According to DFT (PBEsol), KLaCrO4 (space group Cmmm, No. 65) (AFM stacking of FM (001) layers) (remark: doubtful: it includes the strain energy of another functional's geometry) has an energy difference ΔE relative to the ferromagnetically initialised solution of 2.45 meV per Cr atom.